Simulation summary

Q: What does r2SCAN+rVV10 give for a single Cu adatom on the Ru_0.75Zr_0.25 top layer of Ru(0001) (remark: the added element's arrangement is assumed)?
A: The nearest-neighbour distance to Ru at the saddle point for the most facile hop is 2.32 Å, the perpendicular height at the transition state for the most favourable hop, referenced to the clean surface's highest atom is 1.74 Å, the Bader partial charge at the lowest-barrier hop's transition state is -0.16 e and the abs(μ_spin) on the adatom (Hirshfeld, easiest-hop saddle) is 0.00 Bohr magnetons.